Mo4AlC3 [P63/mmc] by PET-OMat-S (machine-learned potential) → bulk modulus 213 GPa
ordered In0.75Ga0.25P [Pmm2], in the In3GaAs4 lattice by MACE-MPA-0 (machine-learned potential) → bulk modulus 40 GPa